Calculated properties

[r2SCAN+D3(BJ)] Ca2IrNi [R3m], on the lattice of Sr2IrNi: lowest zone-centre optic mode frequency (negative when imaginary) = 121.4 1/cm